* polar Pca2₁ Hf0.5Zr0.5O2 containing Mg on 3.12% of cation sites together with compensating O-site vacancies on 1.56% of O sites, Zr16Hf15MgO63 SQS (one configuration), (001) film strained biaxially by -2%, collective polarization reversal, o-t-o path: r2SCAN (remark: not checked against measurements) polarisation switching barrier 52.6 meV per formula unit, energy offset of the reversed-polarization state from the starting state, without dopant migration 12.5 meV per formula unit, half of the polarisation reversal 2P_s along the c-axis 54.3 μC/cm2
* cubic AlIr [Pm-3m], freestanding 1.85-nm-diameter nanowire oriented along the [100] direction, 60 atoms per unit cell, composition Al30Ir30: PBEsol on rescaled r2SCAN geometries (remark: not checked against measurements) excess energy with respect to bulk at 0 K 0.462 eV per atom, effective surface energy γ_eff at 0 K (excess energy per nominal area) 2.55 J m-2
* TiN(111), with a full layer of O in the places of the next N, and H on one O in three, C atom (bonded to O and 2 C, and to Ti of the surface) of intact adsorbed hexafluoroacetylacetone (enol), coverage 1.08 per nm²: RPBE ΔSCF on r2SCAN+rVV10 geometries (remark: not checked against measurements; an idealized termination; a bond of the surface opens) core-level C 1s binding-energy shift (relative to C bonded to O and 2 C in gaseous Hhfac, 1.23, 1.43 and 1.54 Å from its heavy neighbours, after adding the adsorbate-free surface's work function) -5.21 eV
* amorphous In-Ga-Zn oxide (In:Ga:Zn = 3:1:2), Ga atom (bonded to 4 O; 2.79 Å from the defect) at an O vacancy holding two H (charge 0; as two H on metals; the missing O was bonded to 2 In, 1 Ga and 1 Zn; nearest metals In at 2.1 Å, In at 2.1 Å, Ga at 2.3 Å, Zn at 2.8 Å and Ga at 3.3 Å): r2SCAN (remark: such values missed their lab check; a learned potential made the glass; includes a lasting rearrangement of the glass) NQCC C_Q for Ga-71 -19.2 MHz, asymmetry ηQ of the quadrupole coupling tensor 0.71
* the reaction H2* → 2 H* on Mo(110) precovered with 1.1 C6H6 per nm², 1.75 nm² cell: rev-vdW-DF2 (remark: not checked against measurements) ΔEr (each adsorbed species calculated separately) -1.06 eV
* pristine (-111) facet of m-ZrO2, N atom (in C6H18N3Zr; bonded to 2 C and Zr, and to Zr of the surface; N-C 1.46 to 1.47 Å, N-Zr 2.22 Å, N-surface Zr 2.37 Å) of reacted Zr(NMe2)4 (split into C6H18N3Zr (on O and Zr) and C2H6N (on Zr)), at a coverage of 0.75/nm²: HSE06 ΔSCF on r2SCAN+rVV10 geometries (remark: not checked against measurements; other products may be lower) N 1s CLS (reference: N coordinated to 2 C and 1 Zr in a free Zr(NMe2)4 molecule) 0.04 eV
* CHCHCCH/Ru(10-11) adsorption system: rev-vdW-DF2 (remark: this method missed its lab check) E_form using CH4 gas and H2 gas as references 2.92 eV
* monoclinic indium gallium zinc oxide (InGaZnO4) [P2/m], vacancy–W complex (v_In–W_In), Ga and Zn ordered in rows, charge +1, spin 1/2, on the In site with 6 O at a mean 2.19 Å and the In site with 6 O at a mean 2.19 Å, about C1 symmetry, nucleus: In with 6 O at 2.13 to 2.24 Å, 5.06 Å from the atom with the most spin: PBEsol on HSE06 geometries ¹¹⁵In nuclear quadrupole coupling constant 152 MHz, Voronoi spin population of the atom 0.000 electrons
* β-ZrF4(100), ligand transfer F* + SiCl2(CH3)2 → Cl* + SiFCl(CH3)2, which hands Cl to a top Zr atom (originally bonded to 6 F), 1.54 nm² cell: RPBE//r2SCAN+rVV10 (remark: r2SCAN+rVV10 missed its lab check on barriers) intrinsic barrier from the adsorbed state 0.88 eV, saddle-point energy relative to the separated reactants 1.30 eV, reverse barrier from the adsorbed products 0.77 eV, overall activation energy with desorption included, taken as the largest climb from any state to a later one 1.30 eV
* cubic aluminium (Al) [Fm-3m], substitutional vanadium dopant: RPBE (remark: the same calculation in PBEsol missed its lab check) elastic dipole P, with Pij = P δij (positive for expansion of the host) -2.7 eV
* CH3N(C)CH2C(CH2)O/Ni(111) adsorption system: rev-vdW-DF2 adsorbate net charge from Bader charge analysis -0.78 e, change in work function due to adsorption of one adsorbate per 0.85 nm² -1.38 eV, highest harmonic vibrational frequency of the adsorbate 3041 cm-1
* NiAs-type nickel monoantimonide: r2SCAN + Boltzmann transport (remark: this method missed its lab check) ρa(373 K), phonon-limited 9.84 μΩ·cm, phonon-limited electrical resistivity along c at 373 K 12.7 μΩ·cm, orientationally averaged phonon-limited resistivity at 373 K 10.6 μΩ·cm